Simulation summary

Within HSE06@PBE, F replacing O (2-fold site) in alpha-Sr3P2O8 [R-3m, No. 166] (12.5% F-doped) is found to have a theoretical highest occupied to lowest unoccupied eigenvalue gap of 2.278 eV, a net spin magnetisation per cell of 1 μB and a largest local spin magnetic moment μ_spin of 0.263 μB.
A neutral Ga self-interstitial in InGaN2 [P-4m2, No. 115] (32-atom cell, μ_i = μ_i(pure element)) was studied in MACE-MPA-0 (machine-learned potential), where its ΔE_f equals 3.8 eV.
In2Al2PAs3 [Cm] was studied in DFT (PBEsol), where its mean atomic volume equals 25 Å^3/atom.
A (001)-oriented surface of WGe2 [I4/mmm, No. 139] (t_film = 8.2 Å) was studied in r2SCAN meta-GGA, where its WF equals 4.6 eV.
Within revPBE, Ba4Zr2SnPbO12 [I4/mmm, No. 139] is found to have a formation energy per atom of -2.4 eV atom⁻¹.
A (10-10)-oriented surface of SiC [P63/mmc, No. 194] (t_film = 4.9 Å) was studied in non-SCC DFTB (tight binding), where its surface energy σ equals 1.4 J/m². Measurements on SiC (hexagonal, P63mc) find a mean surface energy of 3 J/m².
Within DFT (PBEsol), a neutral Sb-on-In antisite defect (next to 1 As, 1 P and 2 Sb) in In4PAs2Sb [Pm, No. 6] (supercell of 32 atoms) is found to have a theoretical highest occupied to lowest unoccupied eigenvalue gap of 0.000 eV.
Within DFT (PBE), Sn3Ge3Si4 [Cm, No. 8] is found to have a theoretical highest occupied to lowest unoccupied eigenvalue gap of 0.000 eV.